Task: estimate the r2SCAN+rVV10 result for wurtzite GaN doped with 33.3% Sc on the cation sites, with the dopants aligned in continuous columns along the c axis (fully relaxed Ga32Sc16N48 supercell).
Answer: volume per cation site 24.47 Å³, c/a ratio 1.574 and mean internal parameter u 0.3861

Q: What does r2SCAN+rVV10 give for ZrO2:Gd (Pca2₁, 6.25% cation-site substitution, 1.56% of O sites vacant for charge balance) ((111) film, +1% biaxial strain, Zr30Gd2O63 SQS cell, homogeneous polarization switching with polar and spacer layers interchanged) (remark: 4f levels left out)?
A: The volume per cation site (at the transition state) is 34.63 Å³ and the theoretical band gap (at the transition state) is 4.27 eV.

Q: What does r2SCAN+rVV10 give for Zn-Ge co-doped wurtzite AlN with 25% Zn and 25% Ge on the cation sites (zero stress, one Al24Zn12Ge12N48 special quasirandom structure (SQS))?
A: The volume per cation site is 21.79 Å³, the c/a ratio is 1.621 and the mean internal parameter u is 0.3774.

Task: estimate the r2SCAN+rVV10 result for polar orthorhombic (Pca21) HfO2 with Ba on 3.12% of the cation sites and compensating vacancies on 1.56% of the O sites ((111) film at +3% biaxial strain, one quasi-random Hf31BaO63 cell, lowest unconstrained path found for polarization reversal in 32 formula units).
Answer: volume per cation site (at the transition state) 34.80 Å³ and theoretical band gap (at the transition state) 4.68 eV

Q: What does r2SCAN+rVV10 give for Hf0.5Zr0.5O2 with the monoclinic P21/c structure and 6.25% cationic substitution by Ce (in-plane cell vectors of the polar phase's (111) plane scaled by 0% biaxial strain, own orientation of lowest energy, one special quasi-random Hf15Zr15Ce2O64 cell) (remark: the monoclinic phase is strongly distorted)?
A: The volume per cation site is 35.60 Å³ and the mean in-plane stress (positive if tensile) is 2.6 GPa.

Q: What does r2SCAN+rVV10 give for Hf0.5Zr0.5O2:(Sc,Nb) in the polar Pca2₁ phase, on 12.5% and 12.5% of cation sites respectively (stress-free, single Hf12Zr12Sc4Nb4O64 special quasirandom structure, collective polarization reversal through the Pbcm intermediate with oxygen crossing the cation planes)?
A: The volume per cation site (at the transition state) is 32.34 Å³ and the theoretical band gap (at the transition state) is 3.50 eV.

Q: What does r2SCAN+rVV10 give for HfO2:Zr in the polar orthorhombic phase at 50% cation substitution, the dopants filling adjacent (010) cation planes in turn (uniform P → −P switching, polar ↔ spacer layer conversion, unstressed Hf16Zr16O64 cell) (remark: another path to the same state is lower)?
A: The volume per cation site (at the transition state) is 35.76 Å³ and the theoretical band gap (at the transition state) is 5.24 eV.

Task: estimate the r2SCAN+rVV10 result for tetragonal P42/nmc HfO2 with Ti substituting 6.25% of the cations (in-plane cell vectors of the polar phase's (111) plane scaled by -3% biaxial strain, own orientation of lowest energy, one special quasi-random Hf30Ti2O64 cell) (remark: the tetragonal cell is distorted, and is tetragonal only on average).
Answer: volume per cation site 33.64 Å³ and mean in-plane stress (positive if tensile) 0.4 GPa

Q: What does r2SCAN+rVV10 give for polar orthorhombic (Pca21) HfO2 with Y on 3.12% of the cation sites, Gd on 3.12% of the cation sites and compensating vacancies on 1.56% of the O sites (stress-free, one quasi-random Hf30YGdO63 cell)?
A: The volume per cation site is 33.50 Å³ and the mean polar displacement of the anions from their fluorite sites is 0.274 Å.

Task: estimate the r2SCAN+rVV10 result for La-doped layered hexagonal Al0.67Sc0.33N (16.7% of cation sites, layers held flat) (-2% biaxial strain relative to the wurtzite phase's (0001) plane, one Al24Sc16La8N48 SQS cell).
Answer: volume per cation site 24.37 Å³, c/a ratio 1.499 and mean in-plane stress (positive if tensile) -18.0 GPa

Task: estimate the r2SCAN+rVV10 result for wurtzite-type Al0.67Sc0.33N doped with calcium on 4.17% of the cation sites and oxygen on 4.17% of the anion sites (zero stress, single Al30Sc16Ca2N46O2 SQS, homogeneous polarization switching via the nonpolar h-BN-like phase).
Answer: volume per cation site (at the transition state) 22.40 Å³, c/a ratio (at the transition state) 1.278 and theoretical band gap (at the transition state) 2.02 eV

Q: What does r2SCAN+rVV10 give for charge-compensated Al-doped tetragonal HfO2 (P42/nmc) with Al on 6.25% of cation sites and vacancies on 1.56% of O sites (in-plane cell vectors of the polar phase's (001) plane scaled by +2% biaxial strain, own orientation of lowest energy, one special quasi-random Hf30Al2O63 cell) (remark: the tetragonal cell is distorted, and is tetragonal only on average)?
A: The volume per cation site is 33.92 Å³ and the mean in-plane stress (positive if tensile) is 7.0 GPa.

Task: estimate the r2SCAN+rVV10 result for polar orthorhombic (Pca21) ZrO2 with Zn on 3.12% of the cation sites and compensating vacancies on 1.56% of the O sites ((001) film at 0% biaxial strain, one quasi-random Zr31ZnO63 cell).
Answer: volume per cation site 33.91 Å³, mean polar displacement of the anions from their fluorite sites 0.272 Å and mean in-plane stress (positive if tensile) 0.0 GPa

Task: estimate the r2SCAN+rVV10 result for ZrO2:Mg (Pca2₁, 3.12% cation-site substitution, 1.56% of O sites vacant for charge balance) (zero external stress, one special quasi-random Zr31MgO63 cell, domain-wall-free switching with interchange of the spacer and polar layers).
Answer: volume per cation site (at the transition state) 33.97 Å³ and theoretical band gap (at the transition state) 4.24 eV

Task: estimate the r2SCAN+rVV10 result for GaN in the NaCl (B1) structure with 18.8% hafnium on the metal sites and compensating metal vacancies on 6.25% of them (zero stress, one Ga36Hf9N48 special quasirandom structure (SQS)).
Answer: volume per cation site 19.98 Å³

Q: What does r2SCAN+rVV10 give for ZB AlN containing 8.33% magnesium and 8.33% silicon (cation basis) (zero stress, one Al40Mg4Si4N48 special quasirandom structure (SQS))?
A: The volume per cation site is 20.89 Å³.